First-principles data

crystal & symmetry & theory & orientation-averaged dn/dp [10⁻³ per GPa] & maximum stress-optic constant C [per TPa] & maximum M$_2$ (longitudinal acoustic mode) [10⁻¹⁵ s³/kg] & maximum n⁷p²/(ρv) for Brillouin scattering [10⁻⁹ m² s/kg] \\
\hline
orthorhombic Al$_4$SbAs$_3$ & #31 & r2SCAN+rVV10 & -7.56 & 14.94 & 8.90 & 35.4 \\